hybrid DFT (HSE06) run on Ra3TiNb2O9 in C2/m, #12 finished: theoretical band gap = 0.0 eV
DFT (r2SCAN) run on La2MgNi3Ga4 in P-4m2, #115 finished: density of states at the Fermi level = 0.68 per eV per atom